First-principles data

- third transition state in the aqueous cleavage of the Ge-O bond of GeF3-OSi(OH)3 (a cluster model of a silicate of Ge) by water, 3 further explicit waters, in pure water, associative path; at this point: 2 H transfers: ωB97M-V/SMD//B3LYP-D4 Wiberg index of the scissile Ge–O bond to the leaving group 0.44, IAO charge on the central Ge atom 1.82 e, q$_{IAO}$(leaving O) -0.90 e
- second transition state in the aqueous cleavage of the Ge-O bond of GeF3-OSi(OH)3 (a cluster model of a silicate of Ge) by HF2⁻, 3 further explicit waters, etchant at 1 mol/L, associative path; at this point: Ge-O forms: ωB97M-V/SMD//B3LYP-D4 Wiberg index of the scissile Ge–O bond to the leaving group 0.71, IAO charge on the central Ge atom 1.91 e, q$_{IAO}$(leaving O) -0.98 e, WBI of the forming Ge–O bond 0.04
- second intermediate in the aqueous cleavage of the Ge-O bond of Ge(GeH3)(OH)2-OGeH3 (a cluster model of germanium's native oxide) by HF, 3 further explicit waters, etchant at 1 mol/L, associative path; at this point: adduct: ωB97M-V/SMD//B3LYP-D4 Wiberg index of the scissile Ge–O bond to the leaving group 0.68, IAO charge on the central Ge atom 1.36 e, q$_{IAO}$(leaving O) -0.89 e, Ge-F Wiberg bond order (new bond) 0.38